Calculated properties

| Crystal | Symmetry | Case | Method | Remark | Result |
|---|---|---|---|---|---|
| YCu6O8 | Fm-3m, #225 | - | DFT-LDA | - | density of states within about 0.4 eV of the Fermi level 0.466 states/eV per atom |
| LaScZn4 | F-43m, #216 | neutral Sc on the La site (Sc_La), periodic cell with 24 atoms | rev-vdW-DF2 | - | density of states within about 0.4 eV of the Fermi level 0.800 states/eV per atom |
| YRu2CP | Cmcm, #63 | - | HSE | - | density of states within about 0.4 eV of the Fermi level 0.280 states/eV per atom |
| TaMo4 | I4/mmm, #139 | Nb incorporated on the Mo sublattice (Nb_Mo) (8-fold site), 1 of 20 replaced | DFT-LDA | doubtful: the average over energy may be far from the value at the Fermi level itself, and can even change the other way | density of states within about 0.4 eV of the Fermi level 0.495 states/eV per atom |
| Zr8Ni15PdSb8 | P3m1, #156 | - | HSE | - | density of states within about 0.4 eV of the Fermi level 0.447 states/eV per atom |
| Hf3Ru4Ge | Pmmm, #47 | - | GGA-PBEsol | - | density of states within about 0.4 eV of the Fermi level 0.291 states/eV per atom |
| MnCo2Sn | Fm-3m | Mg substituting for Sn, 1 in 8 | r²SCAN+rVV10 | - | density of states within about 0.4 eV of the Fermi level 0.656 states/eV per atom; spin polarisation near the Fermi level -6.99 %; net spin moment of the cell 40.54 μB; largest spin moment on one atom 3.439 μB |
| Pd2CuIn3 | P4/mmm, #123 | - | GGA-PBEsol | - | density of states within about 0.4 eV of the Fermi level 0.302 states/eV per atom |
| Ta2NbWRu2 | Cmmm, #65 | neutral Ta vacancy (V_Ta), periodic cell with 24 atoms | HSE | - | density of states within about 0.4 eV of the Fermi level 0.291 states/eV per atom |
| Ba2TiRuO6 | P4/mmm, #123 | - | HSE | doubtful: the run may have ended in a false, metastable or unconverged electronic or spin state | density of states within about 0.4 eV of the Fermi level 0.095 states/eV per atom; spin polarisation near the Fermi level -98.10 % |
| CaRh3Sn2 | P6mm | Ta substituting for Ca, 1 in 6 | r²SCAN+rVV10+SOC | - | density of states within about 0.4 eV of the Fermi level 0.463 states/eV per atom |
| Y3RuAl3Sn2 | P31m, #157 | - | rMS-RPBEl | - | density of states within about 0.4 eV of the Fermi level 0.359 states/eV per atom |
| BaZn2Bi2 | P-3m1, #164 | Cd incorporated on the Zn sublattice (Cd_Zn), 1 of 12 replaced | rev-vdW-DF2 | - | density of states within about 0.4 eV of the Fermi level 0.125 states/eV per atom |
| Nb2RhAl3 | P63/mmc | neutral Al vacancy, 36-atom cell | HSE | - | density of states within about 0.4 eV of the Fermi level 0.516 states/eV per atom |
| B2 PdAl | Pm-3m | Pt substituting for Al, 12.5% Pt | r²SCAN | - | density of states within about 0.4 eV of the Fermi level 0.348 states/eV per atom |
| BiGaSnTe | R3m, #160 | Si incorporated on the Sn sublattice (Si_Sn), 1 of 7 replaced | MS0 | - | density of states within about 0.4 eV of the Fermi level 0.095 states/eV per atom |
| Au3Ag9Sn4 | P3m1, #156 | Pd incorporated on the Ag sublattice (Pd_Ag) (site 4 of 9), doped with 11.1% palladium | GGA-PBEsol | - | density of states within about 0.4 eV of the Fermi level 0.345 states/eV per atom |
| Y2Sn3Sb | I41/amd, #141 | In incorporated on the Sn sublattice (In_Sn) (12-fold site), 1 of 12 replaced | GGA-PBEsol | - | density of states within about 0.4 eV of the Fermi level 0.408 states/eV per atom |
| Rh7In | Fm-3m, #225 | - | HSE | - | density of states within about 0.4 eV of the Fermi level 0.683 states/eV per atom |
| LaCoGe | P4/nmm, #129 | - | r²SCAN | - | density of states within about 0.4 eV of the Fermi level 0.679 states/eV per atom; spin polarisation near the Fermi level 8.25 %; largest spin moment on one atom 0.667 μB |
| Ir4Ni5 | I4/mmm, #139 | neutral Ir vacancy (V_Ir), periodic cell with 27 atoms | HSE | - | density of states within about 0.4 eV of the Fermi level 0.837 states/eV per atom |
| HfPtSe3Te | P1, #1 | - | r²SCAN+D3(BJ) | doubtful: the average over energy may be far from the value at the Fermi level itself, and can even change the other way | density of states within about 0.4 eV of the Fermi level 0.214 states/eV per atom |
| MgZn2-type YbOs2 | - | Y incorporated on the Yb sublattice (Y_Yb), 1 of 12 replaced | HSE | - | density of states within about 0.4 eV of the Fermi level 0.886 states/eV per atom |
| ZrTi3Mn2 | P4/mmm, #123 | - | HSE | - | density of states within about 0.4 eV of the Fermi level 0.607 states/eV per atom; shear modulus (Hill average) 67.21 GPa; Young's modulus (Hill average) 174.5 GPa; elastic constant C11 299.0 GPa; elastic constant C12 80.08 GPa; elastic constant C13 83.49 GPa |